Simulation summary

trigonal gallium aluminum arsenide Ga2AlAs3 (space group P3m1, No. 156)
functional: PBE+D3(BJ)
calculated largest gap near E_F: 0.718 eV
calculated ε(lowest unoccupied) − ε(highest occupied): 0.718 eV

yttrium scandium aluminum oxide Y2ScAlO6, film, in (11-20) orientation,, about 8 Å thick, with selenium in place of the outermost oxygen
functional: DFT (PBEsol)
conduction band minimum below the vacuum level: 4.22 eV

rhombohedral Fe-Co-Pt-Ni compound FeCoPtNi (space group R3m, No. 160)
functional: DFT (PBE)
mean atomic volume: 12.6 Å3/atom

ZrTiTe4 (space group P2/m), sheet, 1 layer
functional: PBE+D3(BJ)
workfunction: 4.84 eV

orthorhombic TaNbCN (space group Pmm2, No. 25), neutral O interstitial (O(i)), pure-element reservoirs, 32-atom supercell
functional: DFT (r2SCAN)
E_f: -0.38 eV

perovskite MgGeO3 (100), 10.3 Å slab
functional: DFT (PBEsol)
ionization potential (IP): 6.39 eV

FeB-type TiSi (space group Pnma), (010) surface, 5.4 Å film
functional: DFT (PBEsol)
DOS near E_F (about ±0.2 eV): 0.618 states/eV per atom

MgZn3Sn2Si2N8 (space group C2)
functional: PET-MAD-S 1.6 (machine-learned potential)
polycrystalline shear wave velocity: 4.057 km s⁻¹
θ_D from elastic constants: 589.1 K

aluminum phosphide AlP, film, in (110) orientation,, about 10 Å thick, with nitrogen in place of the outermost phosphorus
functional: DFT (PBEsol)
ionization potential (IP): 4.80 eV

rhombohedral Ti-Nb-Ru-Al compound TiNbRu4Al2 (space group R-3m, No. 166), Hf atom occupying a Nb lattice site (HfNb), 1 out of 4
functional: DFT (PBE)
remark: doubtful: it includes the strain energy of another functional's geometry
energy of substitution: -0.15 eV

magnesium iodide MgI2, nanosheet
functional: AM05
conduction band minimum below the vacuum level: 2.65 eV

2H-SiC
functional: PET-OMat-S (machine-learned potential)
θ_D from elastic constants: 1147 K
expt.: SiC (3C, F-43m): Debye temperature = 1200 K

trigonal MoSeTe (space group P-3m1, No. 164)
functional: r2SCAN+D3(BJ)
a: 3.418 angstrom
lattice parameter c: 13.56 angstrom
density: 7.323 g/cm^3
nearest-neighbor distance averaged over all atoms: 2.598 angstrom
mean layer spacing: 6.782 angstrom

PtNiSi2 (space group Pmn21)
functional: DFT (PBE)
formation energy: -0.57 eV/atom

triclinic titanium vanadium molybdenum oxide TiVMo2O8 (space group P-1, No. 2)
functional: BLYP
remark: doubtful: it includes the strain energy of another functional's geometry
formation energy: -2.40 eV/atom

Sc2LaAlO6 (space group R3), Cd substituting for Al, 1 in 4
functional: DFT (PBE)
calculated largest gap near E_F: 3.920 eV
calculated ε(lowest unoccupied) − ε(highest occupied): 0.000 eV